Calculated properties

compound & symmetry & system & theory & remark & result \\
\hline
monoclinic zirconium dioxide & P2$_1$/c, No. 14 & H–Al complex (H$_\text{i}$–Al$_\text{Zr}$), charge 0, atom: O with 3 Zr at 2.06 to 2.13 Å, 2.9 Å from the defect & HSE06 ΔSCF on r²SCAN geometries & such values missed their lab check & core-level O 1s binding-energy shift (relative to the same site in the perfect crystal) -0.62 eV; core-level O 1s binding-energy shift (relative to the mean over O's sites in the perfect crystal) -0.37 eV \\
cubic aluminum (Al) & Fm$\bar{3}$m, No. 225 & Al-site In at the (111) ISF, with respect to the same site in the bulk & PBEsol on rescaled r²SCAN geometries (VASP) & not checked against measurements & site energy (1.2 Å from the fault's middle, in hexagonal stacking) -0.052 eV; site energy (3.5 Å from the fault's middle, in cubic stacking) 0.000 eV \\
dissociation of adsorbed SiH$_3$N(CH$_3$)$_2$ into adsorbed N(CH$_3$)$_2$ and adsorbed SiH$_3$ on the Ru/Si-terminated (110) surface of CsCl-type RuSi & - & - & rev-vdW-DF2 & this method missed its lab check; the saddle has no imaginary mode on a rigid slab; it probably has a faster way to split & activation barrier from the adsorbed reactant 1.11 eV; energy of the transition state relative to the gas-phase reactant -1.00 eV \\
amorphous indium gallium zinc oxide with an atomic ratio of In:Ga:Zn = 1:4:1 & - & O atom (bonded to 3 Ga; 2.83 Å from the defect) at an O vacancy holding one H (charge -1; as H on metal; the missing O was bonded to 1 In and 2 Ga; nearest metals Ga at 1.7 Å, In at 1.8 Å, Ga at 2.3 Å, Ga at 3.2 Å and Ga at 3.3 Å) & HSE06 on r²SCAN geometries & such values missed their lab check; a learned potential made the glass; metals trap two of the electrons, and in HSE06 such forms are almost never as stable as charge +1 & quadrupole coupling C_Q of ¹⁷O 5.24 MHz \\
InGaZnO$_4$ (amorphous, low density, 4.75 g/cm³) & - & O atom (neighbours Zn at 1.98 Å (which has 4 O), In at 2.10 Å (4 O), Zn at 2.11 Å (4 O), In at 2.17 Å (5 O); 2.49 Å from the defect) at an O vacancy (charge +2; the missing O was bonded to 1 In, 1 Ga and 1 Zn; nearest metals Ga at 2.1 Å, In at 2.5 Å, Zn at 2.5 Å, In at 3.3 Å and Ga at 3.4 Å) & HSE06 ΔSCF on r²SCAN geometries & not checked against measurements; a learned potential made the glass; without the cell's charged background, about 0.2 eV higher per unit of positive charge & core-level O 1s binding-energy shift (relative to its element's mean in the defect-free film) 0.57 eV \\
[ZrCl(H$_2$O)$_7$]³⁺(aq) & - & dodecahedral geometry, singlet state & B3LYP-D4/C-PCM with no outer waters & - & highest harmonic wavenumber 3806 cm-1 \\
gaseous Fe(iPr-fmd)2 & - & iPr-fmd: N,N'-diisopropylformamidinato & ωB97M-V//PBE0-D3(BJ) & - & energy of the triplet relative to the quintet 31.9 kJ/mol \\
reaction MoCp(CO)2(NO)(g) + 4/3 O3(g) → Mo(s) + 7 CO(g) + 5/2 H2(g) + 1/2 N2(g) & - & - & rev-vdW-DF2 & this method missed its lab check, putting depositions too far uphill & electronic reaction energy -3.12 eV; reaction free energy with each gas at 1 bar (200 °C) -9.28 eV; reaction free energy with each gas at 1 bar (300 °C) -10.39 eV; reaction free energy with each gas at 1 bar (400 °C) -11.50 eV \\